r²SCAN, from the Fermi surface run on Mo₂As [#129] finished: average plasma frequency ωp = 2.46 eV